Computed values

According to r²SCAN, GaAl4PSb4 in #160 (+1% (0001) biaxial strain) has an energy relative to the unstrained cell of 2.220 meV/atom and a mean in-plane stress, positive in tension of 1.275 GPa.